{"compound": "a Σ13(134) grain boundary in Cu with S for its roomy atom", "method": "r2SCAN", "energy of segregation per defect [eV]": -0.69, "grain boundary energy [J/m2]": 0.62, "GB excess volume [Å]": 0.797, "specific grain boundary resistance [fΩ m²]": 0.6477}
{"compound": "the insertion of AlF into H3Ge-NHSiH3", "method": "CCSD(T) (PySCF, jul-cc-pV(D+d)Z)", "dissociation energy of the complex back to reactants [kJ mol⁻¹]": 26.54, "barrier to insertion [kJ mol⁻¹]": 55.54, "energy change of the reaction [kJ mol⁻¹]": -152.94}
{"compound": "oxygen on Au(111)", "method": "r2SCAN (our DFT code, free layers: 2, k points: 12, layers: 4, spin orbit: False)", "adsorption energy ΔE_O at θ = 1/4 ML [eV]": -0.0635, "Δφ(θ = 1/4 ML) [eV]": 0.62, "vertical vibrational frequency of oxygen at a coverage of 1/4 monolayer [1/cm]": 380}
{"compound": "substitutional Ga dopant on the Si site with 7 Ti and 2 Si neighbours (site 11) in an amorphous Ti0.50(Si,Ge)0.50 contact layer on Si0.5Ge0.5 (sample 7)", "method": "r2SCAN", "excess volume introduced by the dopant [Å^3]": 1.99, "residual energy (dopant removed) [eV]": -0.00028, "abs(ΔV) remaining after removal of the dopant [Å^3]": 0.29}
{"compound": "Ga for Si in the film (site 7, with 7 Ti and 1 Si as neighbours) at a contact of amorphous Ti0.50Si0.50 on Si, sample 15", "method": "r2SCAN", "excess volume introduced by the dopant [Å^3]": 1.65, "residual energy (dopant removed) [eV]": 0.00061, "abs(ΔV) remaining after removal of the dopant [Å^3]": 0.080}
{"compound": "Σ5 (210) boundary in copper", "method": "r2SCAN (our DFT code, on a learned potential's structure, mesh ang: 48)", "grain boundary energy [J/m2]": 0.999}
{"compound": "(21-30) ruthenium grain boundary doped with O interstitially in void 1 and substitutionally on both the loosely and the tightly packed Ru site", "method": "LDA (CP2K, unrelaxed, minimal basis)", "specific grain boundary resistance [fΩ m²]": 0.6984}
{"compound": "oxygen on a monolayer of Pt on Ag(111) at +3.4% strain", "method": "BEEF-vdW (Quantum ESPRESSO, free layers: 2, layers: 4)", "adsorption energy ΔE_O at θ = 1/4 ML [eV]": -1.73, "differential Ead of O (θ from 1/4 to 1/2 ML) [eV]": -1.22, "oxygen adsorption energy for the coverage step from 1/2 to 1 ML [eV]": 0.266}
{"compound": "chemisorbed oxygen on two monolayers of Ni on Pd(111) at +1.5% strain", "method": "PET-MAD (a learned potential)", "adsorption energy ΔE_O at θ = 1/4 ML [eV]": -3.99, "differential Ead of O (θ from 1/4 to 1/2 ML) [eV]": -3.56, "oxygen adsorption energy for the coverage step from 1/2 to 1 ML [eV]": -2.57, "vertical vibrational frequency of oxygen at a coverage of 1/4 monolayer [1/cm]": 377}
{"compound": "O adsorbed on monolayer Ti on W(110) under +1% strain", "method": "r2SCAN (our DFT code, free layers: 2, layers: 4, spin orbit: False)", "adsorption energy ΔE_O at θ = 1/4 ML [eV]": -6.11, "Δφ(θ = 1/4 ML) [eV]": -0.11}
{"compound": "O adsorbed on monolayer Rh on Au(111) under +2% strain", "method": "PET-MAD (a learned potential)", "adsorption energy ΔE_O at θ = 1/4 ML [eV]": -4.13, "differential Ead of O (θ from 1/4 to 1/2 ML) [eV]": -3.55, "oxygen adsorption energy for the coverage step from 1/2 to 1 ML [eV]": -2.82, "vertical vibrational frequency of oxygen at a coverage of 1/4 monolayer [1/cm]": 361}
{"compound": "oxygen on a monolayer of Al on V on Al(111) at -4.9% strain", "method": "the mean of r2SCAN and BEEF-vdW", "adsorption energy ΔE_O at θ = 1/4 ML [eV]": -3.96, "differential Ead of O (θ from 1/4 to 1/2 ML) [eV]": -4.16, "oxygen adsorption energy for the coverage step from 1/2 to 1 ML [eV]": -4.69, "Δφ(θ = 1/4 ML) [eV]": 0.17, "vertical vibrational frequency of oxygen at a coverage of 1/4 monolayer [1/cm]": 442, "energy change ΔE for reversing the order of the top two layers beneath an oxygen adlayer [eV per atom]": 0.66}
{"compound": "O hopping along Si⁰-Si²⁺-O at a thick Si(001)/SiO2 interface, model D (entry 16: Si-Si 2.31 Å, Si-O-Si 132°)", "method": "HSE06", "defect formation energy E_form, taking the atom in crystalline silicon as the reference [eV]": -0.604, "total-energy change for the migration step [eV]": 5.21, "Em [eV]": 5.70}
{"compound": "amorphous Ti0.50(Si,Ge)0.50 contact to Si0.5Ge0.5 with Si replaced by B at film site 8 (sample 17, neighbouring atoms 7 Ti, 1 Ge and 1 Si)", "method": "PET-MAD (a learned potential, unrelaxed)", "segregation energy with respect to a bulk site [eV]": -0.138}
{"compound": "oxygen on Ru(0001) at -1.3% strain", "method": "PET-MAD (a learned potential)", "adsorption energy ΔE_O at θ = 1/4 ML [eV]": -3.53, "differential Ead of O (θ from 1/4 to 1/2 ML) [eV]": -3.35, "oxygen adsorption energy for the coverage step from 1/2 to 1 ML [eV]": -2.29, "vertical vibrational frequency of oxygen at a coverage of 1/4 monolayer [1/cm]": 519}
{"compound": "O adlayer formed by exposing a monolayer of Pd on Au(111) to 300 langmuir of O2 at 600 K", "method": "kinetic Monte Carlo on r2SCAN (VASP)", "coverage of adsorbed oxygen [ML]": 0.24}
{"compound": "a Σ19(116) grain boundary in W with H in hole 2 and S for its roomy atom", "method": "PET-MAD (a learned potential)", "energy of segregation per defect [eV]": -1.26, "GB excess volume [Å]": 0.912}
{"compound": "O adsorbed on monolayer Mo on Re(0001) under -1.7% strain", "method": "PET-MAD (a learned potential)", "adsorption energy ΔE_O at θ = 1/4 ML [eV]": -5.62, "differential Ead of O (θ from 1/4 to 1/2 ML) [eV]": -4.92, "oxygen adsorption energy for the coverage step from 1/2 to 1 ML [eV]": -4.45, "vertical vibrational frequency of oxygen at a coverage of 1/4 monolayer [1/cm]": 552}
{"compound": "a Σ5(210) grain boundary in Cu with C in hole 1 and C for its roomy atom and its tight atom taken out", "method": "r2SCAN", "energy of segregation per defect [eV]": -1.25, "grain boundary energy [J/m2]": -1.87, "GB excess volume [Å]": 1.73, "specific grain boundary resistance [fΩ m²]": 1.993}
{"compound": "Σ3(111) boundary in cobalt containing an interstitial boron impurity at site 1", "method": "PET-OMATPES (a learned potential)", "energy of segregation per defect [eV]": -0.861, "grain boundary energy [J/m2]": -2.46, "GB excess volume [Å]": 0.768}
{"compound": "As for Si in plane 1 (site 3, with 4 Ti and 2 Si as neighbours) at a contact of amorphous Ti0.50Si0.50 on Si, sample 14", "method": "r2SCAN", "excess volume introduced by the dopant [Å^3]": 2.43, "residual energy (dopant removed) [eV]": 0.00029, "abs(ΔV) remaining after removal of the dopant [Å^3]": 0.045}
{"compound": "Σ27(115) boundary in rhodium", "method": "PET-MAD (a learned potential)", "grain boundary energy [J/m2]": 1.26, "GB excess volume [Å]": 0.324}
{"compound": "fluorine jump across the O–Si(IV)–O unit at site 37 (Si–O–Si angles of 121° and 139°) in model E of amorphous SiO2 with total charge -1", "method": "r2SCAN (VASP, on a learned potential's structure)", "formation energy referenced to the atom in crystalline Si and the host in the same charge state [eV]": -4.73, "total-energy change for the migration step [eV]": 0.603}
{"compound": "reaction in which SiCl2 inserts into the bond between H3Si and SnH3", "method": "OrbMol (a learned potential, on PBE0 structures)", "barrier to insertion [kJ mol⁻¹]": 90.41, "energy change of the reaction [kJ mol⁻¹]": -129.47, "ΔEST of the inserting species [kJ mol⁻¹]": 242.71}